Calculated properties

QSGW predicts that 4H-Ge (uniaxial strain ∥ [11-20]: -0.8%) (remark: doubtful) has a theoretical E_g (direct) of 0.868 eV.